Simulation summary

Crystal & Method & Remark & Result \\
\hline
a single Cl adatom on Rh(111) & RPBE & the same calculation in r2SCAN+rVV10 missed its lab check on barriers & minimum activation energy for surface diffusion by hopping 0.120 eV \\
single Ti adatom on θ-TaN(0001), with a full layer of NH in the places of the next N & r²SCAN+rVV10 & this method missed its lab check on barriers; it has partly or wholly broken a bond of the surface; the program warned about an electronic state; the slab's magnetism may be an artefact; an idealized termination & minimum activation energy for surface diffusion by hopping 1.754 eV \\
isolated Cr adatom on the bare GaN(10$\bar{1}$0) surface & PBEsol & the same calculation in r2SCAN+rVV10 missed its lab check on barriers; the adatom is metastable, as it's lower once it enters or rearranges the surface; assumes that the spin changes freely along the path & minimum activation energy for surface diffusion by hopping 0.358 eV; surface migration energy by the hopping mechanism, second easiest direction 1.369 eV \\
individual Cu atom on the (0001) surface of Zn & PBEsol & the same calculation in r2SCAN+rVV10 missed its lab check on barriers & minimum activation energy for surface diffusion by hopping 0.032 eV; adatom–surface atom exchange barrier, E$_{ex}$ 0.429 eV \\
isolated Pt adatom on the bare ZrN(100) surface & RPBE & the same calculation in r2SCAN+rVV10 missed its lab check on barriers; the program warned about an electronic state & minimum activation energy for surface diffusion by hopping 0.336 eV \\
single Ga adatom on clean NiSi(010) (Pnma setting with b as the shortest axis) & r²SCAN+rVV10 & this method missed its lab check on barriers; probably depends on the cell's size; the thin slab distorts; the surface is metastable, as it has a lower form & minimum activation energy for surface diffusion by hopping 0.547 eV; surface migration energy by the hopping mechanism, second easiest direction 1.041 eV \\
lone Ti atom adsorbed on Cu(100) with both in-plane lattice constants expanded by 1.5% & PBEsol & not checked against measurements & minimum activation energy for surface diffusion by hopping 0.566 eV; adatom–surface atom exchange barrier, E$_{ex}$ 0.577 eV \\
single Si adatom on 4H-SiC(0001), with one H on each top Si atom & PBEsol & the same calculation in r2SCAN+rVV10 missed its lab check on barriers; the adatom is metastable, as it's lower once it enters or rearranges the surface; it has partly or wholly broken a bond of the surface & minimum activation energy for surface diffusion by hopping 0.847 eV \\
a single Mg adatom on bare CoSi2(111), ending in a Si-Co-Si trilayer & rev-vdW-DF2 & the same calculation in r2SCAN+rVV10 missed its lab check on barriers & minimum activation energy for surface diffusion by hopping 0.622 eV \\
a single Co adatom on Al(111) with Sn in a quarter of its top layer & r²SCAN+rVV10 & not checked against measurements; the adatom is metastable, as it's lower once it enters or rearranges the surface; it may sink or react before it hops; a lower route may have been missed; functionals disagree on its spin; the added element's arrangement is assumed & minimum activation energy for surface diffusion by hopping 0.804 eV; adatom–surface atom exchange barrier, E$_{ex}$ 0.616 eV \\
individual Zr atom on the (0001) surface of Re & RPBE & the same calculation in r2SCAN+rVV10 missed its lab check on barriers & minimum activation energy for surface diffusion by hopping 0.212 eV \\
a single Bi adatom on bare MgO(100) & r²SCAN+rVV10 & this method missed its lab check on barriers; assumes that the spin changes freely along the path & minimum activation energy for surface diffusion by hopping 0.079 eV \\
individual S atom on the (111) surface of Ag & r²SCAN+rVV10 & this method missed its lab check on barriers & minimum activation energy for surface diffusion by hopping 0.184 eV \\
single Os atom adsorbed on monolayer 1T-PtSe$_2$ & PBEsol & the same calculation in r2SCAN+rVV10 missed its lab check on barriers; the adatom is metastable, as it's lower once it enters or rearranges the surface; it may sink or react before it hops; assumes that the spin changes freely along the path; functionals disagree on its spin & minimum activation energy for surface diffusion by hopping 1.293 eV \\
single C adatom on a MoTe$_2$ monolayer & PBEsol & the same calculation in r2SCAN+rVV10 missed its lab check on barriers; a lower route may have been missed; the adatom is metastable, as it's lower once it enters or rearranges the surface; it may sink or react before it hops; assumes that the spin changes freely along the path & minimum activation energy for surface diffusion by hopping 1.900 eV \\
isolated Al(ads) on biaxially strained W(110) (ε = −1.5%, compressive) & PBEsol & not checked against measurements & minimum activation energy for surface diffusion by hopping 0.539 eV \\